Simulation summary

Ba1 Bi2 In4 in C2/m, no. 12 | PET-OMAD-S (machine-learned potential) (remark: doubtful: it relaxed to a cell whose proportions differ from the given one's by over 8%) | Hill shear modulus 14.09 GPa | modulus of elasticity (Hill average) 36.96 GPa | Poisson's ratio (Hill) 0.312 | aggregate compressional wave velocity V$_P$ 2.551 km/s | transverse acoustic velocity v$_T$ in polycrystalline form 1.334 km/s | θ$_D$ from elastic constants 142.4 K
Ag1 F6 Na1 in R$\bar{3}$, no. 148, ε = +2% along [1$\bar{1}$00], all other strain components zero | M05-2X | computed bandgap 7.28 eV
Cu1 Rh2 in P$\bar{3}$m1, no. 164 | DFT-LDA | V/N 12.7 Å³ per atom
Ni1 Pd5 V2 in I4/mmm, no. 139 | DFT-LDA | electronic density of states near the Fermi level (within about 0.4 eV) 1.086 states/eV per atom | spin polarization ratio near the Fermi energy 71.02 % | maximum atom-resolved spin moment 1.185 μ_B
O7 Si2 Sr1 Zr1 in Cmcm, no. 63 | GGA-PBEsol | min. optical phonon freq. at Γ (imag. as negative) 62.61 cm-1 | average high-frequency dielectric constant 3.252 | directionally averaged long-wavelength refractive index 1.803
Ir1 W1 in I4$_1$/amd, no. 141 | r2SCAN meta-GGA | electronic density of states near the Fermi level (within about 0.2 eV) 0.748 states/eV per atom | mean magnitude of the group velocity on the Fermi surface 5.048 10⁵ m/s | orientationally averaged unscreened plasma frequency 6.393 eV | ab-plane unscreened plasma frequency 5.947 eV | free-carrier plasma energy in the c direction 7.203 eV | product of resistivity and electron mean free path, averaged over directions 7.136 10⁻¹⁶ Ω m²
Ti3S2Se4 in P3m1, +1% biaxial strain in the (0001) plane | r2SCAN+D3(BJ) (remark: without LO-TO splitting) | highest optical phonon frequency at Γ 357 cm-1
Cu2MnSiSe4 in I-42m, +1.6% biaxial strain in the (001) plane | M06-SX | computed bandgap 2.00 eV